HCO on Ir(211) with 1.6 hfac nm⁻² preadsorbed, 1.82 nm² cell, hfac: hexafluoroacetylacetonate by RPBE//rev-vdW-DF2 (remark: the same calculation in rev-vdW-DF2 missed its lab check on clean surfaces; the clean surface's cell may differ in width) → adsorption energy relative to that on the clean surface (positive = destabilized) 0.04 eV
MoO2(acac)2 adsorbed on Mo(110) precovered with 9.1 CO per nm², 1.75 nm² cell, acac: acetylacetonate by optB88-vdW//rev-vdW-DF2 (remark: the same calculation in rev-vdW-DF2 missed its lab check on clean surfaces; an adsorbed state may be short-lived) → adsorption energy relative to that on the clean surface (positive = destabilized) 2.01 eV
NbCl$_{5}$/Si-terminated NbSi$_{2}$(10$\bar{1}$2) with an Cl precoverage of 7.8 nm⁻², in-plane cell area 1.53 nm² by r2SCAN+rVV10//rev-vdW-DF2 (remark: the same calculation in rev-vdW-DF2 missed its lab check on clean surfaces; the surface itself rearranges; it may split as it lands; the layer has a lower arrangement that the search missed; the clean surface was searched harder than the layer; it binds differently on the clean surface) → adsorption energy relative to that on the clean surface (positive = destabilized) 2.18 eV
Cu(acac)2 adsorbed on Al-terminated θ-CuAl2(001) precovered with 21.9 Cu per nm², 1.83 nm² cell, acac: acetylacetonate by r2SCAN+rVV10//rev-vdW-DF2 (remark: the same calculation in rev-vdW-DF2 missed its lab check on clean surfaces; the surface itself rearranges; the layer rearranges into a lower form than its reference; an adsorbed state may be short-lived; it may split as it lands; the layer is metastable; the clean surface was searched harder than the layer) → adsorption energy relative to that on the clean surface (positive = destabilized) 0.46 eV
SiH3Cl adsorbed on Si-terminated Mo3Si(110) precovered with 8.9 Cl per nm², 1.35 nm² cell by RPBE//rev-vdW-DF2 (remark: the same calculation in rev-vdW-DF2 missed its lab check on clean surfaces; it binds differently on the clean surface) → adsorption energy relative to that on the clean surface (positive = destabilized) 0.97 eV
RuO(cymene) adsorbed on Ru(10-15) precovered with 8.9 O per nm², 1.69 nm² cell, cymene: p-cymene by rev-vdW-DF2 (remark: this method missed its lab check on clean surfaces; the layer rearranges into a higher form than its reference, and a lower one may exist; a bond is so stretched that an adsorbate may be little more than its pieces; the layer has a lower arrangement that the search missed; the search may have missed a lower arrangement of the layer; it binds differently on the clean surface) → adsorption energy relative to that on the clean surface (positive = destabilized) 1.50 eV
AlCl3 adsorbed on Al-terminated RuAl(100) precovered with 2.5 Me-amd per nm², 1.61 nm² cell, Me-amd: N,N'-dimethylacetamidinate by RPBE//rev-vdW-DF2 (remark: the same calculation in rev-vdW-DF2 missed its lab check on clean surfaces; the layer rearranges into a higher form than its reference, and a lower one may exist; the clean surface's cell may differ in width) → adsorption energy relative to that on the clean surface (positive = destabilized) 1.20 eV
SiH$_{2}$I$_{2}$ adsorbed on Si-terminated IrSi(011) (axes b < a < c) precovered with 8.3 I per nm², in-plane cell area 1.57 nm² by optB88-vdW//rev-vdW-DF2 (remark: the same calculation in rev-vdW-DF2 missed its lab check on clean surfaces; an adsorbed state may be short-lived; it may split as it lands; it binds differently on the clean surface) → adsorption energy relative to that on the clean surface (positive = destabilized) 0.11 eV